Calculated properties

D022 Pd3In by DFT (LDA) => density of states N(E) averaged over approximately E_F ± 0.2 eV 0.424 states/eV per atom, average Fermi velocity 6.176 10⁵ m/s
Rh3Ir (space group Pm-3m), +1.5% uniaxial strain along [001] by LDA+SOC => density of states N(E) averaged over approximately E_F ± 0.2 eV 1.267 states/eV per atom, average Fermi velocity 4.789 10⁵ m/s
hexagonal BaAgBi (space group P-6m2), at the lattice parameters of BaAgSb by DFT (LDA) => density of states N(E) averaged over approximately E_F ± 0.2 eV 0.309 states/eV per atom, average Fermi velocity 2.462 10⁵ m/s
tetragonal LaAg2Al2 (space group I4/mmm) by rev-vdW-DF2 => density of states N(E) averaged over approximately E_F ± 0.2 eV 0.586 states/eV per atom
La2B (space group R-3m) by DFT-r2SCAN => density of states N(E) averaged over approximately E_F ± 0.2 eV 0.983 states/eV per atom, average Fermi velocity 3.156 10⁵ m/s
monoclinic Pd5AuAg2 (space group P2/m) by DFT-HSE06 => density of states N(E) averaged over approximately E_F ± 0.2 eV 0.555 states/eV per atom
tetragonal TiCdGa2 (space group P4/mmm) by DFT-HSE06 => density of states N(E) averaged over approximately E_F ± 0.2 eV 0.279 states/eV per atom, average Fermi velocity 7.012 10⁵ m/s, Hill-averaged shear modulus G_H 53.09 GPa, E_Hill 135.6 GPa, stiffness matrix element C11 176.0 GPa, stiffness matrix element C12 63.45 GPa
trigonal NiNbTe (space group P3m1) by r2SCAN+rVV10 => density of states N(E) averaged over approximately E_F ± 0.2 eV 0.762 states/eV per atom, average Fermi velocity 2.966 10⁵ m/s, Hill-averaged shear modulus G_H 33.59 GPa, E_Hill 92.00 GPa, stiffness matrix element C11 215.3 GPa, stiffness matrix element C12 109.3 GPa
tetragonal VNi2Si2 (space group P4/mbm) by SOGGA11 => density of states N(E) averaged over approximately E_F ± 0.2 eV 0.824 states/eV per atom
ZnYSn2 (space group P4/mmm) by DFT (LDA) => density of states N(E) averaged over approximately E_F ± 0.2 eV 0.440 states/eV per atom, average Fermi velocity 7.033 10⁵ m/s
orthorhombic Sr2Al3 (space group Fdd2), at the lattice parameters of Ca2Al3 by DFT-HSE06 => density of states N(E) averaged over approximately E_F ± 0.2 eV 0.470 states/eV per atom
trigonal TaSnS3Se (space group P3m1) by HSE06+D3(BJ) => density of states N(E) averaged over approximately E_F ± 0.2 eV 0.329 states/eV per atom
cubic BaO2 (space group Fm-3m) by DFT-PBEsol (remark: doubtful: a missing or small moment may come from starting with too little spin, or none) => density of states N(E) averaged over approximately E_F ± 0.2 eV 2.824 states/eV per atom, average Fermi velocity 1.251 10⁵ m/s, E − E(I4/mmm) 884.9 meV per atom
HfPd2 (space group I4/mmm) by DFT-r2SCAN => density of states N(E) averaged over approximately E_F ± 0.2 eV 0.561 states/eV per atom, average Fermi velocity 4.476 10⁵ m/s, ħω_p (directional average) 4.827 eV, basal-plane Drude plasma energy ħω_p 5.185 eV, intraband plasma frequency ω_p (E ∥ c) 4.017 eV, (ρλ)_avg over directions 11.71 10⁻¹⁶ Ω m²
rhombohedral NaZr2BiTe2 (space group R-3m) by DFT-PBEsol => density of states N(E) averaged over approximately E_F ± 0.2 eV 0.413 states/eV per atom, Hill-averaged shear modulus G_H 21.37 GPa, E_Hill 55.73 GPa, stiffness matrix element C11 74.20 GPa, stiffness matrix element C12 35.84 GPa, stiffness matrix element C13 35.55 GPa
trigonal Cu2ZrP2 (space group P-3m1), at the lattice parameters of Cu2ZrAs2 by SOGGA11 => density of states N(E) averaged over approximately E_F ± 0.2 eV 0.144 states/eV per atom
trigonal Sc3Zn2Ga (space group P-3m1) by WC => density of states N(E) averaged over approximately E_F ± 0.2 eV 0.801 states/eV per atom
tetragonal Mg3HfPd4 (space group P4/mmm) by DFT-HSE06 => density of states N(E) averaged over approximately E_F ± 0.2 eV 0.389 states/eV per atom
Hf2TaNbC4 (space group Cmmm) by DFT-HSE06 => density of states N(E) averaged over approximately E_F ± 0.2 eV 0.251 states/eV per atom
trigonal Li5Cd4 (space group P-3m1), at the lattice parameters of Li5In4 by LDA (VWN) => density of states N(E) averaged over approximately E_F ± 0.2 eV 0.386 states/eV per atom
Ti2W (space group I4/mmm), +1.5% biaxial strain in the (001) plane by DFT-HSE06 => density of states N(E) averaged over approximately E_F ± 0.2 eV 1.149 states/eV per atom, average Fermi velocity 3.097 10⁵ m/s, elastic strain energy 3.161 meV per atom, mean biaxial stress (tension positive) 2.071 GPa
tetragonal Ta7Ir (space group I4/mmm) by DFT-PBEsol => density of states N(E) averaged over approximately E_F ± 0.2 eV 0.672 states/eV per atom, Hill-averaged shear modulus G_H 90.77 GPa, E_Hill 240.8 GPa, stiffness matrix element C11 349.4 GPa, stiffness matrix element C12 172.4 GPa, stiffness matrix element C13 176.9 GPa
rhombohedral Ag2Ni3Sn2 (space group R-3m) by r2SCAN+rVV10 => density of states N(E) averaged over approximately E_F ± 0.2 eV 0.434 states/eV per atom
orthorhombic NbMo2Si6 (space group C222), ε_biax = +2% in the (001) plane by DFT-PBEsol => density of states N(E) averaged over approximately E_F ± 0.2 eV 0.280 states/eV per atom, elastic strain energy 14.13 meV per atom, mean biaxial stress (tension positive) 7.928 GPa
tetragonal Hf2MnRh (space group P4/mmm) by rSCAN => density of states N(E) averaged over approximately E_F ± 0.2 eV 0.227 states/eV per atom
tetragonal VAu4 (space group I4/mmm), ε_biax = +1.5% in the (001) plane by r2SCAN-L => density of states N(E) averaged over approximately E_F ± 0.2 eV 0.685 states/eV per atom, elastic strain energy 2.468 meV per atom, mean biaxial stress (tension positive) 1.574 GPa
MoNiSi (space group Imma), on the lattice of MoNiGa by SOGGA => density of states N(E) averaged over approximately E_F ± 0.2 eV 0.681 states/eV per atom
LaZn4 (space group I4/mmm) by DFT-HSE06 => density of states N(E) averaged over approximately E_F ± 0.2 eV 0.261 states/eV per atom
Mo3Pt (space group P2/m) by HSE12s => density of states N(E) averaged over approximately E_F ± 0.2 eV 0.606 states/eV per atom, average Fermi velocity 4.927 10⁵ m/s
tetragonal Y3Si2 (space group P4/mbm), at the lattice parameters of Sc3Si2 by DFT (LDA) => density of states N(E) averaged over approximately E_F ± 0.2 eV 0.837 states/eV per atom
anti-CdI2-type Ta2C, ε_biax = -0.8% in the (11-20) plane by SCAN+rVV10 => density of states N(E) averaged over approximately E_F ± 0.2 eV 0.228 states/eV per atom, elastic strain energy 3.110 meV per atom, mean biaxial stress (tension positive) -4.649 GPa
tetragonal Sr2Ga3Al5 (space group P-4m2) by DFT-HSE06 => density of states N(E) averaged over approximately E_F ± 0.2 eV 0.189 states/eV per atom